| formula | symmetry | system | theory | result |
|---|---|---|---|---|
| ScCoBN | P4/nmm | - | HISS | D(E) averaged from about 0.4 eV below to about 0.4 eV above EF 0.116 states/eV per atom |
| Ga₄P₃As | Cc | Oᵢ⁰ defect, 32-site supercell, all Δμ = 0 relative to the elemental phases | SevenNet-0 (machine-learned potential) | formation enthalpy -1.0 eV |
| OsOCl₂ | Immm | nanosheet, number of layers: 1 | rev-vdW-DF2 | D(E) averaged from about 0.2 eV below to about 0.2 eV above EF 0.222 states/eV per atom |
| IrNi₃Si₄ | R3 | Mn_Ni defect, 1 out of 12 | r2SCAN | substitution energy E_sub -0.3 eV |
| Na2AuSb | Cmcm | Ge substituting for Sb, 25% Ge | r2SCAN | lattice parameter a 9.204 Å; b-axis lattice constant 7.582 Å; unit-cell parameter c 5.659 Å; average bond length at the dopant site (2 nearest neighbors) 2.505 Å; volume change per atom -3.913 % |
| NaAlSe₂ | C2/c | - | PBEsol+D3(BJ) | theoretical smallest direct gap 2.512 eV |
| RbLiZnSe₂ | I4̄m2 | V_Zn⁰ defect, 25-site supercell | r2SCAN | theoretical maximum gap around the Fermi energy 2.820 eV; theoretical HOMO-LUMO gap 0.000 eV |
| CoNi₂Au₃Sn₆ | C2/m | - | PBEsol | D(E) averaged from about 0.4 eV below to about 0.4 eV above EF 0.484 states/eV per atom |